Crystal; Symmetry; System; Functional; Result; experiment
CsPbIBr2; Cmc21; -; r2SCAN; ΔHf -1.51 eV per atom; -
ZrICl; C2/m; bromine on the chlorine site, 5.56% Br substitution; HSE06+D3(BJ); "calculated largest spacing between adjacent energy levels near the Fermi level 1.137 eV; calculated HOMO-LUMO gap 1.137 eV"; -
NbVO5; P4/nmm; -; SevenNet-l3i5+D3(BJ) (machine-learned potential); volume per atom 13.8 A^3/atom; -
GaAgS2; I4/mcm; -; HSE06; calculated band gap 1.01 eV; GaAgS2 (I-42d): band gap 2.76 eV (298 K)